Simulation summary

compound	space group	case	functional	remark	result	measured
ScZrAl4	F-43m	on the lattice of ScZrGa4	r2SCAN	-	electron-phonon coupling strength λ 0.105; mean free path le of conduction electrons at 300 K 17.22 nm	-
Ni6Zn2C	Fm-3m, cubic	-	PBEsol	doubtful	electron-phonon coupling strength λ 0.059; mean free path le of conduction electrons at 300 K 33.32 nm	-
C54 TiSi2	Fddd	+1.6% biaxial strain in the (100) plane	r2SCAN	-	electron-phonon coupling strength λ 0.325; mean free path le of conduction electrons at 300 K 10.55 nm	-
Ti2HfN3	Immm	on the lattice of Ti2NbN3	r2SCAN	-	electron-phonon coupling strength λ 0.731; mean free path le of conduction electrons at 300 K 3.891 nm	-
Mo2WAl	Fm-3m, cubic	in the unit cell of Ti2WAl	r2SCAN	-	electron-phonon coupling strength λ 0.554; mean free path le of conduction electrons at 300 K 3.981 nm	-
Mo2CSi	Imm2, orthorhombic	-	r2SCAN	doubtful: the cells may differ in a second way, such as a distortion that only some of them made, so their differences needn't come from the stated change	electron-phonon coupling strength λ 0.851; mean free path le of conduction electrons at 300 K 2.592 nm	-
Sr2CdSi	Amm2, orthorhombic	-	PBEsol	doubtful	electron-phonon coupling strength λ 0.301; mean free path le of conduction electrons at 300 K 3.952 nm	-
Zr2MoAu	Fm-3m, cubic	-	r2SCAN	-	electron-phonon coupling strength λ 0.420; mean free path le of conduction electrons at 300 K 5.110 nm	-
Ba2In3Sn	Cm, monoclinic	in the unit cell of Sr2In3Sn	r2SCAN	-	electron-phonon coupling strength λ 0.582; mean free path le of conduction electrons at 300 K 3.885 nm	-
ScZrRuCu	F-43m	on the lattice of ScZrRuIr	r2SCAN	-	electron-phonon coupling strength λ 0.345; mean free path le of conduction electrons at 300 K 6.249 nm	-
CaScZn4	F-43m, cubic	in the unit cell of CaYZn4	PBEsol	-	electron-phonon coupling strength λ 0.417; mean free path le of conduction electrons at 300 K 5.685 nm	-
NiAgCu2	P2/m	-	r2SCAN	-	electron-phonon coupling strength λ 0.114; mean free path le of conduction electrons at 300 K 25.95 nm	-
RuSi (ruthenium monosilicide)	P2_1/c, monoclinic	-	r2SCAN	-	electron-phonon coupling strength λ 0.432; mean free path le of conduction electrons at 300 K 3.997 nm	-
HfNb3N4	Pmm2, orthorhombic	-	r2SCAN	-	electron-phonon coupling strength λ 0.492; mean free path le of conduction electrons at 300 K 4.166 nm	-
Cr3Si-type Nb3Sb	-	+1.2% isotropic strain within the (110) plane	r2SCAN	-	electron-phonon coupling strength λ 0.367; mean free path le of conduction electrons at 300 K 4.860 nm	unstrained Nb3Sb (A15, Pm-3n): electron–phonon coupling constant 0.3
LaRu2RhB2	Cmmm	-	r2SCAN	-	electron-phonon coupling strength λ 0.502; mean free path le of conduction electrons at 300 K 5.473 nm	-
TiRuAuPt	Pmmm	on the lattice of TiRuIrPt	r2SCAN	-	electron-phonon coupling strength λ 0.371; mean free path le of conduction electrons at 300 K 5.530 nm	-
Nb2CuSn	P4/mmm	-	PBEsol	doubtful	electron-phonon coupling strength λ 0.396	-
HfVW2	Cmmm, orthorhombic	-	r2SCAN	-	electron-phonon coupling strength λ 0.723; mean free path le of conduction electrons at 300 K 4.896 nm	-
NbZrTa2Si2	Fmm2	on the lattice of HfZrTa2Si2	r2SCAN	-	electron-phonon coupling strength λ 0.472; mean free path le of conduction electrons at 300 K 3.911 nm	-
Ta3W4Mo	Pmm2, orthorhombic	-	r2SCAN	-	electron-phonon coupling strength λ 0.613; mean free path le of conduction electrons at 300 K 3.402 nm	-
V2WGe2Si4	C222, orthorhombic	-	r2SCAN	-	electron-phonon coupling strength λ 0.275; mean free path le of conduction electrons at 300 K 7.435 nm	-
WTi	Fd-3m, cubic	-	PBEsol	-	electron-phonon coupling strength λ 0.866; mean free path le of conduction electrons at 300 K 2.416 nm	-
Hf2Ge	I4/mcm, tetragonal	-	r2SCAN	doubtful: two programs disagree under PBEsol	electron-phonon coupling strength λ 0.290	-
Ti2GeSi3	C2, monoclinic	-	PBEsol	-	electron-phonon coupling strength λ 0.280; mean free path le of conduction electrons at 300 K 11.78 nm	-
V	Im-3m	-	r2SCAN	doubtful	electron-phonon coupling strength λ 1.925; mean free path le of conduction electrons at 300 K 1.331 nm	electron–phonon coupling constant 0.6 (empirical, from tunnelling or Tc measurements)
V4ZnAlC2	P-6m2, hexagonal	-	r2SCAN	doubtful: the k-mesh, or the interpolation on it, may be too coarse	electron-phonon coupling strength λ 0.464	-
MnP-type nickel monosilicide	Pnma, orthorhombic	+3% isotropic strain within the (001) plane	PBEsol	-	electron-phonon coupling strength λ 0.219; mean free path le of conduction electrons at 300 K 14.59 nm	-
Mg2Cu2Al	Immm, orthorhombic	in the unit cell of Mg2Pd2Al	PBEsol	-	electron-phonon coupling strength λ 0.344; mean free path le of conduction electrons at 300 K 15.20 nm	-
V5Ag	Cmmm, orthorhombic	-	r2SCAN	-	electron-phonon coupling strength λ 0.498; mean free path le of conduction electrons at 300 K 3.097 nm	-
Hf4C3O	Cmmm, orthorhombic	-	r2SCAN	-	electron-phonon coupling strength λ 0.394; mean free path le of conduction electrons at 300 K 10.10 nm	-
W3Ti	Pm-3n	-	r2SCAN	-	electron-phonon coupling strength λ 0.790; mean free path le of conduction electrons at 300 K 1.855 nm	-